Q: What does PBEsol give for InGa2AlP4 (P-4m2, tetragonal)?
A: The enthalpy of formation is -0.4 eV/atom.

Task: estimate the SevenNet-l3i5+D3(BJ) (machine-learned potential) result for ordered Ge0.5Si2.5N4 (R-3m, rhombohedral).
Answer: enthalpy of formation -1.0 eV/atom

Q: What does PBEsol give for HgCoO2 (R3m, rhombohedral) (remark: not the ground state)?
A: The enthalpy of formation is -0.5 eV/atom.

Task: estimate the PET-OMat-S (machine-learned potential) result for ordered Ta0.5Nb0.5C (P-6m2, hexagonal).
Answer: enthalpy of formation -0.2 eV/atom

Q: What does PBE give for ZrCr6Ge6 (P6/mmm, hexagonal)?
A: The enthalpy of formation is -0.2 eV/atom.

Task: estimate the PBEsol result for CuGaS2 (P3m1).
Answer: enthalpy of formation -0.5 eV/atom

Task: estimate the PBEsol result for CoCu2 (Fm-3m).
Answer: enthalpy of formation 0.7 eV/atom

Q: What does LDA give for CoP (Fm-3m, cubic)?
A: The enthalpy of formation is -0.2 eV/atom.
When CoP (orthorhombic, Pnma) is measured, the formation enthalpy is -30 kcal/mol (298 K).

Q: What does PBEsol give for GaAl3O6 (R-3) (R-3 order with 12% unlike pairs)?
A: The enthalpy of formation is -2.8 eV/atom.

Task: estimate the PBE result for CeTi2Ge2Sb (P4mm, tetragonal).
Answer: enthalpy of formation -0.4 eV/atom

Q: What does LDA give for BaSr2Ti3O9 (P4/mmm, tetragonal) (remark: doubtful: it includes the strain energy of another functional's geometry)?
A: The enthalpy of formation is -3.5 eV/atom.

Task: estimate the MACE-MPA-0 (machine-learned potential) result for CuSnO2 (P4mm) (remark: doubtful: it includes the strain energy of another functional's geometry).
Answer: enthalpy of formation -0.9 eV/atom

Q: What does PBE+D3(BJ) give for KNbCl6 (F-43m, cubic)?
A: The enthalpy of formation is -1.6 eV/atom.

Q: What does MACE-MPA-0 (machine-learned potential) give for PdSb (F-43m, cubic)?
A: The enthalpy of formation is -0.1 eV/atom.

Task: estimate the TPSS result for Al3NPAs (P3m1) (remark: doubtful: it includes the strain energy of another functional's geometry).
Answer: enthalpy of formation -0.6 eV/atom

Task: estimate the PBEsol result for ReMoO6 (P21/m, monoclinic) (remark: doubtful: it includes the strain energy of another functional's geometry).
Answer: enthalpy of formation -1.9 eV/atom